Computed values

When hexagonal Laves phase ScRu2 (DFT-r2SCAN optimised crystal structure) is calculated with r2SCAN with spin–orbit coupling + Boltzmann transport with a constant mean free path (remark: the same calculation in r2SCAN missed its lab check; so anisotropic that a polycrystal's value can lie far from the mean), the apparent carrier density from the size of the mean Hall coefficient at 295 K is 7.64 ×10²² cm⁻³ and the Hall mobility at 295 K per nm of mean free path is 0.779 cm²/(V s).